Task: estimate the r²SCAN result for Ca2Rh4SnSb3 in P-4m2.
Answer: reflectance at a wavelength of 450 nm 39 %, reflectance at a wavelength of 550 nm 48 %, reflectance at a wavelength of 633 nm 57 % and reflectance at a wavelength of 650 nm 58 %

Task: estimate the r²SCAN result for SrZnGaAl2 in I4mm.
Answer: reflectance at a wavelength of 450 nm 56 %, reflectance at a wavelength of 550 nm 59 %, reflectance at a wavelength of 633 nm 54 % and reflectance at a wavelength of 650 nm 53 %

Q: What does r²SCAN give for MgAuAs in F-43m?
A: The reflectance at a wavelength of 450 nm is 37 %, the reflectance at a wavelength of 550 nm is 35 %, the reflectance at a wavelength of 633 nm is 35 % and the reflectance at a wavelength of 650 nm is 35 %.

Q: What does r²SCAN give for TaSn2 in Fddd?
A: The reflectance at a wavelength of 450 nm is 49 %, the reflectance at a wavelength of 550 nm is 51 %, the reflectance at a wavelength of 633 nm is 50 % and the reflectance at a wavelength of 650 nm is 50 %.